Simulation summary

Ir₃CuZn₄ (space group I4/mmm, No. 139), (100)-oriented surface, t_film = 4.2 Å; SG4; E_vac − EF 4.57 eV
Li₃AlGa₂S₆ (space group Cm, No. 8); PBEsol; volume 17.6 Å³ per atom
Ba₂PdAg₃Sb₄ (space group P4̄m2, No. 115); HSE06 (remark: doubtful); N(E) within ~0.4 eV of EF 0.332 states/eV per atom
Y2Ni4GeSb3 (space group C222), Pd substituting for Ni (site 2 of 3), 1 in 12; PBEsol; N(E) within ~0.4 eV of EF 0.451 states/eV per atom
PdPt₂NiGe₂ (space group P3m1, No. 156), (112̄0)-oriented surface, t_film = 8.0 Å; HSE06; calculated energy band gap 0.00 eV
Ti₆PdIn (space group Pm3̄, No. 200), point defect Au_{Pd}, 1-in-4 replacement; HSE06; N(E) within ~0.4 eV of EF 0.657 states/eV per atom
AlTiNbO₆ (space group Cc, No. 9), point defect Cd_{Al}, 1-in-4 replacement; r²SCAN+rVV10; total spin magnetic moment of the cell 1 μ_B; largest local magnetic moment (spin contribution) 0.686 μ_B
Ta₂Nb₁₀Sn₃As (space group Pmmm, No. 47), point defect Pb_{Sn} (next to 10 Nb and 2 Ta), 1-in-6 replacement; HSE06; substitution energy E_sub 1.09 eV
Al₄N₂PAs (space group P3m1, No. 156), point defect C_{As}, 1-in-4 replacement; rev-vdW-DF2; N(E) within ~0.4 eV of EF 0.097 states/eV per atom
Co₄Si₅ (space group P2₁/m, No. 11), point defect Ir_{Co} (site 2 of 4), 1-in-16 replacement; PBEsol; N(E) within ~0.4 eV of EF 0.387 states/eV per atom
wurtzite CdO, (112̄0)-oriented surface, t_film = 14.5 Å; HISS; calculated energy band gap 2.18 eV [expt.: bulk CdO (Fm-3m): optical gap = 2.5 eV]
SrMg₂Ag₂Sn₂ (space group R3̄m, No. 166), point defect Snᵢ×, 28 atoms per supercell; r2SCAN; N(E) within ~0.4 eV of EF 0.245 states/eV per atom